{"compound": "NbSiC2", "space_group": "R3m, no. 160", "method": "SevenNet-l3i5 (machine-learned potential)", "min. optical phonon freq. at Γ (imag. as negative) [1/cm]": 146.7}
{"compound": "AlGa2P2As", "space_group": "Cm, no. 8", "method": "PET-MAD-S 1.6 (machine-learned potential)", "min. optical phonon freq. at Γ (imag. as negative) [1/cm]": 91.94}